First-principles data

## ordered Ta₀.₅Nb₂.₅W (I4/mmm), (100) slab, 9.1 Å film
PBEsol results
specific surface energy: 2.62 J/m2

## HfTiBi (Pnma), (001) slab, 9.1 Å film
PBEsol results
specific surface energy: 1.37 J/m2

## ordered CdS₀.₅Te₀.₅ (R3m), (11-20) slab, 4.4 Å film
PET-MAD-S 1.6 (machine-learned potential) results
specific surface energy: 0.25 J/m2

## SnCdSe₂ (P4/mmm), (110) slab, 11.6 Å film
r2SCAN results
remark: doubtful: it includes the strain energy of another functional's geometry
specific surface energy: 0.25 J/m2

## La₂OSe₂ (Cmc2₁), (110) slab, 8.0 Å film
PBEsol results
specific surface energy: 0.89 J/m2

## ordered LaAs₀.₅Sb₀.₅ (P4/mmm), (110) slab, 18.9 Å film
HSE06 results
remark: doubtful: it includes the strain energy of another functional's geometry
specific surface energy: 0.51 J/m2

## NdSeF (P4/nmm), (100) slab, 6.0 Å film
PET-OMat-S (machine-learned potential) results
specific surface energy: 0.71 J/m2

## SrMgZn (P4/nmm), (001) slab, 8.0 Å film
N12 results
remark: doubtful: it includes the strain energy of another functional's geometry
specific surface energy: 0.44 J/m2